## TaNbMo2Co12 (No. 187), +1% biaxial strain in the (0001) plane
DFT-PBE results
net magnetization: 0.26 μB/atom

## Rb2ZnNiCl6 (P-3m1)
DFT-HSE06 results
net magnetization: 0.20 μB/atom

## CoCu2 (No. 12), on the lattice of PtCu2
DFT-PBE results
net magnetization: 0.57 μB/atom

## VPt2Te6, nanosheet
DFT-PBEsol results
net magnetization: 0.17 μB/atom

## Fe2Pd (No. 139)
DFT-PBE results
net magnetization: 1.90 μB/atom

## spinel CoRh2O4
RPBE+U results
net magnetization: 0.43 μB/atom

## CuMnO2 (P-1)
DFT-r2SCAN results
net magnetization: 0.00 μB/atom

## Ag3Co (No. 44)
DFT (LDA) results
net magnetization: 0.39 μB/atom

## MnAl2Te4 (No. 121), +5.4% shear strain between [001] and [100]
PBE+U results
net magnetization: 0.00 μB/atom

## FeCoPd (No. 156), -1% uniaxial strain along [0001]
AM05 results
net magnetization: 1.56 μB/atom

## Mn2AlB2 MAB phase, +0.5% uniaxial strain along [100]
DFT-PBE results
net magnetization: 0.15 μB/atom

## LiFeAs (P4/nmm)
DFT-PBE results
net magnetization: 0.44 μB/atom